Compound, Space group, System, Method, Average outward displacement of the defect's nearest neighbors [angstrom], max. displacement of host atoms [angstrom]
Mg3PdGa2Al3, P31m, "neutral vacancy on the Mg sublattice (V_Mg), supercell of 27 atoms", DFT-r2SCAN, -0.048, 0.123